r²SCAN+rVV10 on r²SCAN geometries run on monoclinic HfO₂(-111), bare before 0.8 nm⁻² of HBr was added, recoil ejection of OH from the surface, kick along the outward normal to the group OH as a whole, which has 2 O-Hf bonds to the surface and whose O lies 1.11 Å below the highest atom, 1.31 nm² cell at 0 K (remark: not checked against measurements) finished: frozen-atom removal energy (to take neutral OH far away with every atom frozen) = 6.56 eV
HSE06 + one-dimensional multiphonon theory run on baddeleyite (zirconium dioxide), nitrogen at an interstitial site (Nᵢ), net spin 1 μB at charge +4 and 0 μB at charge +3, in a metastable form at charge +3 (remark: one charge is never the lowest (negative U); other routes probably dominate; such values missed their lab check badly, and real capture can be far faster) finished: direct multiphonon capture cross-section at 300 K (electron capture at charge +4) = 1.5e-23 cm², direct multiphonon capture cross-section at 150 K (electron capture at charge +4) = 1.8e-24 cm², direct multiphonon capture cross-section at 450 K (electron capture at charge +4) = 3e-22 cm², direct multiphonon capture coefficient at 300 K (electron capture at charge +4) = 1e-16 cm³/s, activation energy of the capture cross-section near 300 K (electron capture at charge +4) = 0.15 eV
TASK run on V_Si near the SiO₂/4H-SiC(1-100) interface, 1.0 Å into the 4H-SiC from interface 1, at a site bonded to 3 C + 1 O (remark: one site in one model; the defect moves or rebonds away from this site; includes a wider rearrangement of the stack; the same calculation in HSE06 missed its lab check) finished: effective correlation energy U (charge +1) = -0.46 eV, effective correlation energy U (charge 0) = 1.23 eV
harmonic transition-state theory on optB88-vdW//rev-vdW-DF2 run on reaction SiH₃N(CH₃)₂* → N(CH₃)₂* + SiH₃* on Si-terminated CoSi₂(111) precovered with 3.6 CO per nm², 1.12 nm² cell (remark: the same calculation in rev-vdW-DF2 missed its lab check on clean surfaces' barriers; a lower path may have been missed; may be too fast, as any rise to the separated fragments isn't counted) finished: log10 of the forward rate constant in s⁻¹ (200 °C) = 4.2, log10 of the forward rate constant in s⁻¹ (300 °C) = 5.6, log10 of the forward rate constant in s⁻¹ (400 °C) = 6.5
DD-PBE0 on HSE06 geometries run on hexagonal lanthana, substitutional cobalt impurity at the lanthanum site (CoLa), charge +2, spin 3, about Cs symmetry, nucleus: La with 7 O at 2.32 to 2.77 Å, 3.38 Å from the atom with the most spin, mean of 2 alike (remark: hardly checked against measurements for such a metal; a lower, rearranged state exists; the isotropic part lacks core polarization) finished: isotropic ¹³⁹La hyperfine coupling a = 5.51 MHz, axial ¹³⁹La hyperfine coupling b (A∥ = a + 2b) = 1.63 MHz
r²SCAN+rVV10 run on Ge(100)-(2×1), with one H on each dimer atom, etch step (*Ge)2(*GeH)Ge(OH) + H2O(g) + NH3(g) → (*Ge)2Ge(OH)2 + *GeH2 + NH3(g) (H2O breaking the Ge-Ge dimer bond, with NH3 as the proton's relay), 1.28 nm² cell (remark: not checked against measurements) finished: co-adsorption energy of both molecules before reaction (negative if bound) = -1.02 eV
r²SCAN run on polar orthorhombic (Pca21) Hf₀.₇₅Zr₀.₂₅O₂ with La on 6.25% of the cation sites and compensating vacancies on 1.56% of the O sites, stress-free, one quasi-random Hf23Zr7La2O63 cell, uniform polarization reversal with oxygen crossing the cation planes, through Pbcm (remark: not checked against measurements) finished: switching barrier = 155.5 meV per formula unit, energy of the reversed state relative to the start, with the dopants left in place = 5.2 meV per formula unit, spontaneous polarization (half the charge switched along c) = 67.1 μC/cm²
r²SCAN+rVV10 run on a rearranged form of α-cristobalite SiO2(101) with NH2, after adsorbing 4.9 HF per nm², 1.63 nm² cell (remark: the surface is metastable, as it has a lower form) finished: mean Bader charge before the modification (surface N bonded to 2 H of the added atoms) = -1.61 e, mean Bader charge after the modification (surface N bonded to 2 H of the added atoms) = -1.19 e
PBEsol on HSE06 geometries run on hexagonal boron nitride, antisite boron on the nitrogen sublattice (BN), at the measured lattice, charge +1, spin 1/2, about C1 symmetry, nucleus: B with 2 N at 1.41 to 1.44 Å and 1 B at 1.71 Å, 1.71 Å from the atom with the most spin (remark: the state is in doubt) finished: isotropic ¹¹B hyperfine coupling a = 63.8 MHz, axial ¹¹B hyperfine coupling b (A∥ = a + 2b) = 11.4 MHz, quadrupole coupling eQVzz/h of ¹¹B = 3.76 MHz, net spin on the atom (in its Voronoi cell) = 0.122 electrons
rev-vdW-DF2 run on step with initial state cyclo[C(CHCH)CHCHCHCH]* and final state CHCHCHCHCCHCH* on Rh (100) (remark: this method missed its lab check) finished: activation barrier from the adsorbed reactant = 1.03 eV
ωB97M-V//ωB97X-D3(BJ) run on gas-phase dissociative ionization e⁻ + La(NMe2)2(OH) → La(NMe2)2⁺ + OH + 2 e⁻ (remark: not checked against measurements) finished: thermochemical threshold energy at 0 K = 9.81 eV
transition-state theory on PBEsol with r²SCAN+rVV10's prefactor run on lone Pd adatom on an octahedrally coordinated (1T) SnS₂ monolayer (remark: the same calculation in r2SCAN+rVV10 missed its lab check on barriers) finished: rate per path of hopping in the easiest direction (25 °C) = 0.0019 s⁻¹, rate per path of hopping in the easiest direction (100 °C) = 2.7 s⁻¹, rate per path of hopping in the easiest direction (250 °C) = 10000 s⁻¹, rate per path of hopping in the easiest direction (400 °C) = 1e+06 s⁻¹
r²SCAN run on V_N–2H complex near the Al₂O₃/GaN(0001) interface, 6.2 Å into the GaN from interface 2, the N face, (000-1), of GaN against Al2O3 (remark: one site in one model; not checked against measurements) finished: binding energy (positive if bound) relative to 2 separate atoms of interstitial H 5.1 Å into the GaN (Fermi level at mid-gap of GaN) = 1.75 eV, binding energy (positive if bound) relative to 2 separate atoms of interstitial H 5.1 Å into the GaN (Fermi level at the CBM of GaN) = 3.64 eV
DD-PBE0 on HSE06 geometries run on GaN (gallium(III) nitride), indium-vacancy pair (InGa–VGa), charge -1, spin 1, about Cs symmetry, nucleus: Ga with 4 N at 1.92 to 1.95 Å, 1.93 Å from the atom with the most spin, mean of 2 alike finished: net spin on the atom (in its Voronoi cell) = -0.001 electrons
PBEsol on rescaled r²SCAN geometries run on TiSi₂ (titanium disilicide) (Cmcm), suspended (001)-oriented film, 0.71 nm in thickness,, 4 atomic layers, 300 K, current along [1-10] (remark: not checked against measurements) finished: ballistic conductance per width (Fermi level shifted by -0.2 eV) = 5.01 G₀/nm, ballistic conductance per width (Fermi level shifted by -0.1 eV) = 5.37 G₀/nm, ballistic conductance per width (Fermi level shifted by +0.1 eV) = 4.18 G₀/nm, ballistic conductance per width (Fermi level shifted by +0.2 eV) = 3.08 G₀/nm
HSE06-D3(BJ) on r²SCAN+rVV10 geometries run on single He atom on suspended single-layer h-BN containing a double vacancy (remark: r2SCAN+rVV10 missed its lab check on the few such cases measured) finished: adsorption energy (in its physisorption well, negative if bound) = -0.019 eV
r²SCAN + T-matrix and Boltzmann transport run on ZnO (zinc(II) oxide), sodium at an interstitial site (Naᵢ), charge +1, no free-carrier scattering, 1e20 defects/cm³, averaged over directions (remark: this method missed its lab check on dopants that give free carriers; the defect's scattering is probably a little low) finished: lattice thermal conductivity at 300 K (free paths limited by boundaries to 20 nm) = 8.62 W/(m K), lattice thermal conductivity at 300 K (free paths limited by boundaries to 100 nm) = 15.2 W/(m K), lattice thermal conductivity at 300 K (free paths limited by boundaries to 1000 nm) = 24.3 W/(m K)
PBEsol on HSE06 geometries run on GaAs (gallium(III) arsenide), boron-vacancy pair (BGa–VGa), charge -1, spin 1, about Cs symmetry, nucleus: As with 4 Ga at 2.45 to 2.48 Å, 6.87 Å from the atom with the most spin, mean of 2 alike finished: quadrupole coupling eQVzz/h of ⁷⁵As = 10.8 MHz, net spin on the atom (in its Voronoi cell) = 0.041 electrons
HSE06 run on CaF₂ (calcium fluoride) (Fm-3m), lanthanum-lanthanum pair (LaCa–LaCa), in its lowest form at each charge (remark: the pair may not be bound; not checked against measurements) finished: transition level above valence band (+2/+1) = 7.65 eV, pressure coefficient of the transition level's height above the valence band (+2/+1) = -15 meV/GPa, pressure coefficient of the transition level's depth below the conduction band (+2/+1) = 91 meV/GPa
LAK on r²SCAN geometries run on Sb-doped MgZnO₂ (Pmc2₁) with 3.12% of the Zn sites replaced by Sb (6.6×10²⁰ cm⁻³), ordered alloy, periodic array of neutral dopants, at the undoped r2SCAN lattice, site symmetry m, no spin-orbit coupling (remark: not checked against measurements; another form is close in energy, and other methods may prefer it) finished: calculated mean energy of the Sb s level in the gap (above the valence band edge) = 1.27 eV, calculated bottom of the Sb s level in the gap (above the valence band edge) = 1.18 eV, calculated top of the Sb s level in the gap (above the valence band edge) = 1.30 eV, filling of the Sb s level in the gap = 100 %, share on Sb of the Sb s level in the gap = 30 %
PBEsol run on Ru(0001) (clean), band of the skeletal bend at C bonded to O and W (mixed with the skeletal bend at W bonded to five C and four Ru; the higher in wavenumber of 2 such; 5 modes per cell) at the reacting site before the step W(CO)5* → W(CO)4* + CO* (earlier: W(CO)6 dissociates at its bond to CO), 1.0 nm² cell (remark: such values missed their lab check in r2SCAN+rVV10) finished: harmonic wavenumber (intensity-weighted mean) = 498 cm-1
r²SCAN run on ZrSiO₄ (zirconium orthosilicate) (I4₁/amd), yttrium-hydrogen pair (Y_Zr–Hᵢ), charge 0 (remark: such values missed their lab check) finished: initial-state O 1s binding-energy shift from the perfect crystal (one atom 1.2 Å from the defect's centre) = 1.81 eV, initial-state O 1s binding-energy shift from the perfect crystal (one atom 1.8 Å from the defect's centre) = -0.38 eV, initial-state O 1s binding-energy shift from the perfect crystal (one atom 2.2 Å from the defect's centre) = -0.33 eV, initial-state O 1s binding-energy shift from the perfect crystal (one atom 2.3 Å from the defect's centre) = -0.07 eV, initial-state Si 2p binding-energy shift from the perfect crystal (one atom 2.3 Å from the defect's centre) = 0.41 eV, initial-state Si 2p binding-energy shift from the perfect crystal (one atom 2.8 Å from the defect's centre) = -0.08 eV
r²SCAN with semicore states run on a-In-Zn-O (cation ratio In:Zn = 1:5), Zn atom (bonded to 4 O at 1.92 to 2.08 Å), defect-free, quenched sample 3 (remark: such values missed their lab check; a learned potential made the glass) finished: quadrupole coupling C_Q of ⁶⁷Zn = 21.7 MHz
r²SCAN+rVV10 run on OH- and H-passivated Si(100)-2×1 with one of each per dimer, lined up on opposite sides of the dimer row, reaction O-H* + Zr(NMe2)4 → O-Zr(NMe2)3* + HNMe2 (first ligand exchange), 1.18 nm² cell (remark: other bonds change too) finished: zero-point correction to the reaction energy (from the separated reactants to the separated products) = 0.03 eV